{"formula": "CdZn₇S₆Te₂", "sg": "P3m1", "case": "Znᵢ⁰ center, 48-atom supercell, referenced to the pure elements", "xc": "r²SCAN", "ΔEf [eV]": 2.50}